First-principles data

| crystal | case | functional | remark | quadrupole coupling C_Q of ¹¹⁵In [MHz] |
|---|---|---|---|---|
| non-crystalline InGaZnO4 formed by cooling at 3 kelvin per picosecond | In atom (bonded to 5 O; 3.20 Å from the defect) at an O vacancy (charge 0; the missing O was bonded to 1 In and 2 Ga; nearest metals Ga at 1.5 Å, Ga at 1.7 Å, In at 2.4 Å, In at 3.2 Å and Ga at 3.6 Å) | HSE06 on r2SCAN geometries | such values missed their lab check, which had only other elements; a learned potential made the glass | -179 |